First-principles data

1. KRbCd2O3 in R-3m, at 2 GPa: PBE mean atomic volume 25.3 A^3/atom
2. Zn₂CdMgO₄ in Cm: PBEsol mean atomic volume 12.9 A^3/atom
3. In3GaP4 in Amm2, +1.5% biaxial strain in the (001) plane: PBEsol lattice parameter along the a axis 4.139 Å, unit cell dimension b 8.284 Å, unit-cell parameter c 11.36 Å, ρ_calc 4.587 g/cm³, mean nearest-neighbour (NN) spacing 2.464 Å, distance from gallium to the closest atom in its first coordination shell 2.400 Å
4. GaTaCl8 in P2: PBE+D3(BJ) ρ_calc 3.213 g/cm³, mean nearest-neighbour (NN) spacing 2.253 Å, lattice parameter along the a axis 5.704 Å, unit cell dimension b 8.041 Å, unit-cell parameter c 6.033 Å, β (conventional cell) 93.72 degrees
5. Hf₂LaKO₆ in Amm2: PBEsol hole conductivity effective mass (directional harmonic mean) 1.329 m_e
6. In3GaSe4 in P3m1: PET-OMat-S+D3(BJ) (machine-learned potential) formation energy per atom -0.49 eV per atom
7. Ni₆CoPt in R3̄m: PBE magnetic moment per atom 0.69 μ_B/atom
8. Ta₂Li₁₆N₈O in R3̄: PBE lattice parameter along the a axis 5.980 Å, unit-cell parameter c 25.47 Å, ρ_calc 3.795 g/cm³, mean nearest-neighbour (NN) spacing 2.010 Å, distance from oxygen to the closest atom in its first coordination shell 1.968 Å, longest O–X distance (X = first-shell neighbor) 2.041 Å